Calculated properties

crystal; space group; case; observed; method; remark; calculated minimum vertical band gap [eV]
monoclinic ordered Sc0.8In0.2N; C2/m; -; -; LDA; -; 1.272
Bi2Te3; R-3m; sheet, 3 layers; bulk Bi2Te3 (R-3m): smallest direct gap = 0.18 eV; HSE06; -; 0.760
Nb2AsP; Imm2; (010) surface, 3.4 Å film; -; PBE+rVV10L; doubtful: the gap is so narrow that the bands may be crossed or inverted; 0.066
monoclinic InGaAlP3 (010) surface; Cm; 6.0 Å thick layer; -; MS2; -; 1.026